Computed values

## C2H2 on I/Rh(111) at an I precoverage of 4.0 atoms/nm², slab area 1.01 × 10⁻¹⁴ cm² per cell
rev-vdW-DF2 results
minimum adsorbate–surface C–Rh distance: 1.99 angstrom
C-H bond length of the adsorbed species: 1.10 angstrom
intra-adsorbate C–C bond length: 1.39 angstrom